Simulation summary

a (11-20)-oriented sodium yttrium fluoride surface [R-3m] (5.9 Å film) was studied in GGA-PBE, where its average distance from each atom to its closest neighbor equals 2.201 Å, its distance between the top and bottom atomic planes of the slab equals 5.301 Å and its shortest interatomic distance d<sub>min</sub> equals 2.100 Å.